Simulation summary

The complex formed by a B atom occupying a C lattice site and a B atom occupying a C lattice site in 3C-SiC (space group #216) (in its lowest form at each charge) was studied in HSE (remark: not checked against measurements), where its transition level above the valence band top at a hydrostatic volume change of -1.5% (+1/0) equals 0.089 eV, its transition level above the valence band top at a hydrostatic volume change of +1.5% (+1/0) equals 0.090 eV and its transition level above the valence band top at +1% strain under uniaxial stress along [110] in the most favourable orientation (+1/0) equals 0.078 eV. Within RPBE on rescaled r2SCAN geometries, a freestanding [110]-oriented nanowire, 0.8 nm in diameter, of AlPt (space group #198) (24 atoms per repeat, as Al12Pt12) (remark: not checked against measurements) is found to have an excess energy over the bulk crystal (0 K) of 0.740 eV/atom and an excess energy per nominal surface area (0 K) of 1.60 J/m². Within transition-state theory on r2SCAN+rVV10, the etch step (*Si)3Si• + CF3I(g) → (*Si)3SiI + CF3(g) (the dangling bond taking I from CF3I) on Si(111):H (1 H per top Si) (1.15 nm² cell) (remark: this method missed its lab check on barriers; a barrierless path may exist; semilocal DFT tends to lower or remove radicals' barriers) is found to have a log10 of the rate of crossing the barrier in s⁻¹ (from the gas at 1 Torr, per free site, 25 °C) of 1.7, a log10 of the rate of crossing the barrier in s⁻¹ (from the gas at 1 Torr, per free site, 250 °C) of 1.7, a log10 of the rate of crossing the barrier in s⁻¹ (from the gas at 1 Torr, per free site, 600 °C) of 1.9, a log10 of the rate constant of crossing the barrier in s⁻¹ (from the adsorbed state, 25 °C) of 8.5, a log10 of the rate constant of crossing the barrier in s⁻¹ (from the adsorbed state, 250 °C) of 10.3 and a log10 of the rate constant of crossing the barrier in s⁻¹ (from the adsorbed state, 600 °C) of 11.3. the gas-phase reaction PdCl2(tmeda) → PdCl(tmeda) + Cl (tmeda: tetramethylethylenediamine) was studied in a collision-limit estimate on ωB97M-V//PBE0-D3(BJ) (remark: not checked against measurements), where its log10 of an upper bound on the high-pressure rate constant in s⁻¹ (200 °C) equals -17.3, its log10 of an upper bound on the high-pressure rate constant in s⁻¹ (300 °C) equals -11.1 and its log10 of an upper bound on the high-pressure rate constant in s⁻¹ (400 °C) equals -6.8. A Pb atom occupying a Ga lattice site in wurtzite GaN (space group #186) (net spin 1 μB at charge 0 and 0 μB at charge -1) was studied in HSE (remark: from an extrapolated curve; such barriers missed their lab check, and real ones can be far lower), where its classical capture barrier from the configuration-coordinate curves (hole capture at charge -1) equals 2.29 eV. monoclinic (P21/c) Hf0.5Zr0.5O2 with Y on 6.25% of the cation sites and compensating vacancies on 1.56% of the O sites (clamped to the polar phase's (001) plane at +2% biaxial strain, in its own lowest orientation, one quasi-random Hf15Zr15Y2O63 cell) was studied in r2SCAN+rVV10 (remark: not checked against measurements), where its energy relative to the polar Pca21 film equals -60.3 meV per formula unit. Within r2SCAN ΔSCF on r2SCAN+rVV10 geometries, a surface O atom (bonded to Si, and to Zr of the adsorbate; accepting an H bond from O; 0.6 Å below the adsorbate-free surface's top heavy atom; one of 2 alike) beside the adsorbed product of the step O-H* + O-Zr(C5H5)(NMe2)2* → (O)2Zr(C5H5)(NMe2)* + HNMe2 (earlier: ZrCp(NMe2)3 binds at O-H and loses NMe2 as HNMe2) on OH-terminated amorphous SiO2 (4.1 OH nm⁻²) (coverage 0.69 per nm²) (remark: its lab check passed, but had no case like this; one small patch, and a learned potential made the glass; the surface is metastable, as it has a lower form; the product may have lower forms) is found to have a core-level O 1s binding energy (from the vacuum level of the adsorbate-free surface, calibrated to one measured line) of 536.99 eV, a core-level O 1s binding-energy shift (relative to the substrate's own line) of -1.22 eV, an initial-state part of the O 1s shift (relative to the substrate's own line) of -0.55 eV and a final-state (screening) part of the O 1s shift (relative to the substrate's own line) of -0.67 eV. Within HSE, the complex formed by a native O interstitial and a native O interstitial in ZrHfO4 (space group #7) (polar orthorhombic phase, Hf and Zr in alternate (001) planes, charge +1, spin 1/2, about C1 symmetry, nucleus: O with 1 O at 1.43 Å, 1 Zr at 2.10 Å and 1 Hf at 2.13 Å, part of the defect, 2.58 Å from the atom with the most spin) (remark: this charge is never the stable one) is found to have a principal ¹⁷O hyperfine value (smallest in size) of 3.12 MHz, a principal ¹⁷O hyperfine value (middle in size) of 3.64 MHz, a principal ¹⁷O hyperfine value (largest in size) of -6.49 MHz and a core-polarization part of the isotropic ¹⁷O hyperfine coupling of 2.26 MHz. aq. Br2 oxidation of Al(OH)2(H2O)-SbH2 (Al-Sb bond, AlSb cluster model) (3 further explicit waters, etchant at 1 mol/L, one-step oxidation) was studied in ωB97M-V/SMD//B3LYP-D4 (remark: this method missed its lab check; the metal has fewer neighbors than in many solids, so may react far more easily than its film; the metal may hold too few waters; ωB97M-V's barriers on metals are below measured ones), where its gas-phase electronic part of the Gibbs energy barrier at 25 °C equals -29.3 kJ/mol, its continuum solvation part of the Gibbs energy barrier at 25 °C equals -16.0 kJ/mol, its zero-point part of the Gibbs energy barrier at 25 °C equals 10.4 kJ/mol, its thermal enthalpy part of the Gibbs energy barrier at 25 °C equals -5.3 kJ/mol and its entropic (-TΔS) part of the Gibbs energy barrier at 25 °C equals 68.9 kJ/mol. An In atom (bonded to 4 O at 2.02 to 2.13 Å) in amorphous In-Ga-Zn-O (In:Ga:Zn = 1:3:6) (defect-free, quenched sample 1) was studied in HSE06 on r2SCAN geometries (remark: such values missed their lab check, which had only other elements; a learned potential made the glass), where its quadrupole coupling C_Q of ¹¹⁵In equals -243 MHz. Within rev-vdW-DF2, the band of the Si-H stretch of SiH bonded to two Ge and Si (one mode per cell) at the reacting site after the step Si-H* + Hf(NMe2)4 → Si-Hf(NMe2)3* + HNMe2 on Si0.5Ge0.5(100)-(2×1) at 1 ML H coverage (one H on each dimer atom) (1.2 nm² cell) (remark: one random arrangement of the alloy; the product may have lower forms) is found to have a harmonic wavenumber of 2059 cm-1. the reaction AlH(CH3)2* → Al(CH3)2* + H* on Al-terminated θ-CuAl2(001) precovered with 15.7 Al per nm² (1.46 nm² cell) was studied in rev-vdW-DF2 (remark: this method missed its lab check on clean surfaces' barriers; the surface itself rearranges), where its activation barrier from the adsorbed reactant equals 0.34 eV, its reverse activation barrier from the separately adsorbed products equals 0.16 eV, its energy of the transition state relative to the gas-phase reactant equals -1.05 eV and its energy of the transition state less that on the clean surface, both relative to the gas equals 0.04 eV.